{"compound": "C2 Si1 Ta1", "space_group": "P3m1", "system": "P3m1 chemical order, 38% hetero-pairs", "method": "PET-OMat-S (machine-learned potential)", "formation energy [eV per atom]": 0.0}